According to PBE+D3(BJ), Al3Te4 (space group Fd-3m) has a mean density of states in a window of roughly ±0.4 eV centred on EF of 0.268 states/eV per atom.